DFT results

Formula  Symmetry  Theory  Remark  Result
LaP7  P21/c  r2SCAN shifted to the HSE06 gap  -  calculated absorption threshold measured from the band-gap energy 0.23 eV; lowest photon energy with direct absorption coefficient α_dir ≥ 10 μm⁻¹ 2.25 eV; absorption coefficient at 589 nm from direct transitions 4.1 per μm; ideal solar conversion efficiency of a 0.5 micron thick PV cell without phonon-assisted absorption 24.9 %
VAlLa₃Se₇  P6₃, No. 173  r2SCAN+rVV10 shifted to the HSE06 gap  -  calculated absorption threshold measured from the band-gap energy 0.32 eV; lowest photon energy with direct absorption coefficient α_dir ≥ 10 μm⁻¹ 3.44 eV; absorption coefficient at 589 nm from direct transitions 0.00 per μm; ideal solar conversion efficiency of a 0.5 micron thick PV cell without phonon-assisted absorption 7.2 %
Sr₃O₆P  Cmc2₁, No. 36  r2SCAN shifted to the HSE06 gap  -  calculated absorption threshold measured from the band-gap energy 0.00 eV; lowest photon energy with direct absorption coefficient α_dir ≥ 10 μm⁻¹ 2.54 eV; absorption coefficient at 589 nm from direct transitions 0.00 per μm; ideal solar conversion efficiency of a 0.5 micron thick PV cell without phonon-assisted absorption 11.6 %
NbRb₃F₇  Cm, No. 8  r2SCAN shifted to the HSE06 gap  -  calculated absorption threshold measured from the band-gap energy 2.47 eV; lowest photon energy with direct absorption coefficient α_dir ≥ 10 μm⁻¹ 7.92 eV; absorption coefficient at 589 nm from direct transitions 0.00 per μm; ideal solar conversion efficiency of a 0.5 micron thick PV cell without phonon-assisted absorption 0.7 %
PuY₃Cs₃S₈  R3̄m, No. 166  r2SCAN+rVV10 shifted to the HSE06 gap  -  calculated absorption threshold measured from the band-gap energy 0.18 eV; lowest photon energy with direct absorption coefficient α_dir ≥ 10 μm⁻¹ 4.02 eV; absorption coefficient at 589 nm from direct transitions 0.00 per μm; ideal solar conversion efficiency of a 0.5 micron thick PV cell without phonon-assisted absorption 16.7 %
CdP₄  P2₁/c, No. 14  r2SCAN shifted to the HSE06 gap  -  calculated absorption threshold measured from the band-gap energy 0.32 eV; lowest photon energy with direct absorption coefficient α_dir ≥ 10 μm⁻¹ 2.33 eV; absorption coefficient at 589 nm from direct transitions 7.1 per μm; ideal solar conversion efficiency of a 0.5 micron thick PV cell without phonon-assisted absorption 22.7 %
Tb2Ti2O5S2  I4/mmm  r2SCAN shifted to the HSE06 gap  4f levels left out  calculated absorption threshold measured from the band-gap energy 0.88 eV; lowest photon energy with direct absorption coefficient α_dir ≥ 10 μm⁻¹ 3.62 eV; absorption coefficient at 589 nm from direct transitions 0.035 per μm; ideal solar conversion efficiency of a 0.5 micron thick PV cell without phonon-assisted absorption 5.9 %
CsTm5Te8  C2/m  r2SCAN+rVV10 shifted to the HSE06 gap  4f levels left out  calculated absorption threshold measured from the band-gap energy 0.45 eV; lowest photon energy with direct absorption coefficient α_dir ≥ 10 μm⁻¹ 2.55 eV; absorption coefficient at 589 nm from direct transitions 0.92 per μm; ideal solar conversion efficiency of a 0.5 micron thick PV cell without phonon-assisted absorption 16.6 %
CsNaIn2I4  P2/m  r2SCAN+rVV10 shifted to the HSE06 gap  -  calculated absorption threshold measured from the band-gap energy 0.38 eV; lowest photon energy with direct absorption coefficient α_dir ≥ 10 μm⁻¹ 3.94 eV; absorption coefficient at 589 nm from direct transitions 0.00 per μm; ideal solar conversion efficiency of a 0.5 micron thick PV cell without phonon-assisted absorption 5.9 %
Hg₂AgRb₃Cl₈  P3̄m1, No. 164  r2SCAN+rVV10 shifted to the HSE06 gap  -  calculated absorption threshold measured from the band-gap energy 0.33 eV; lowest photon energy with direct absorption coefficient α_dir ≥ 10 μm⁻¹ 3.59 eV; absorption coefficient at 589 nm from direct transitions 0.00 per μm; ideal solar conversion efficiency of a 0.5 micron thick PV cell without phonon-assisted absorption 5.2 %
AuCeRbSe₃  Cmcm, No. 63  r2SCAN+rVV10 shifted to the HSE06 gap  -  calculated absorption threshold measured from the band-gap energy 0.41 eV; lowest photon energy with direct absorption coefficient α_dir ≥ 10 μm⁻¹ 1.96 eV; absorption coefficient at 589 nm from direct transitions 14 per μm; ideal solar conversion efficiency of a 0.5 micron thick PV cell without phonon-assisted absorption 20.9 %
CdCuCs₂Br₆  I4/mmm, No. 139  r2SCAN+rVV10 shifted to the HSE06 gap  -  calculated absorption threshold measured from the band-gap energy 0.20 eV; lowest photon energy with direct absorption coefficient α_dir ≥ 10 μm⁻¹ 1.89 eV; ideal solar conversion efficiency of a 0.5 micron thick PV cell without phonon-assisted absorption 21.2 %